When Mg on Ga's site near the interface of amorphous HfO2 on amorphous InGa3Zn2O8 (0.5 Å into the amorphous InGa3Zn2O8 from interface 2, at a site bonded to 4 O) is calculated with HISS (remark: one site in one model; a metastable level in HSE06; involves a charge at which the stack's own anions bond to each other; the same calculation in HSE06 missed its lab check), the thermodynamic charge-state transition energy (+1/0) measured from the valence band top of amorphous InGa$_{3}$Zn$_{2}$O$_{8}$ is 2.47 eV.